formula  case  theory  remark  log K for binding at 25 °C
[Au(H$_{2}$O)$_{4}$]³⁺ + C$_{10}$H$_{12}$N$_{2}$O$_{8}$⁴⁻ ⇌ [Au(C$_{10}$H$_{13}$N$_{2}$O$_{8}$)(OH)]⁻ + 3 H$_{2}$O (aq)  ligand, in any protonation state: ethylenediaminetetraacetate  r²SCAN-D4/SMD//B3LYP-D4 with no outer waters  the same calculation in ωB97M-V/SMD missed its lab check; the method's mean absolute error on like measurements is 10.1 log units  86.5